Computed values

| crystal | symmetry | system | functional | remark | result |
|---|---|---|---|---|---|
| SmNi2Si2 | I4/mmm | neutral Si-on-Ni antisite, 25-atom cell, from the pure elements | HSE06 | doubtful: it includes the strain energy of another functional's geometry | formation energy -0.5 eV |
| MgGaAs | C2 | (001) face, 15.0 Å film | HISS+SOC | doubtful: the cell's symmetry or starting geometry may have kept it from a lower structure | density of states within about 0.2 eV of the Fermi level 0.033 states/eV per atom |
| Ti4CO3 | Pm-3m | - | MACE-MPA-0 (machine-learned potential) | - | bulk modulus 241 GPa |
| scheelite-type KTcO4 | - | (001) face, 9.4 Å film | HSE06 | - | calculated band gap 4.8 eV |
| Mo2S3Te | Cm | - | LDA | - | calculated band gap 0.8 eV |
| Ti2VFe | P4/mmm | (110) surface, 6.2 Å film | r2SCAN | doubtful | density of states within about 0.2 eV of the Fermi level 0.752 states/eV per atom; spin polarisation near the Fermi level -9.83 %; largest spin moment on one atom 2.426 μB |
| La4Zn3Ga | R-3m | (11-20) surface, 5.2 Å film | r2SCAN | - | density of states within about 0.2 eV of the Fermi level 1.275 states/eV per atom |
| WAl5 | P6322 | Zn substituting for Al (site 1 of 3), 1 in 40 | HSE06 | doubtful: it includes the strain energy of another functional's geometry | substitution energy 0.6 eV |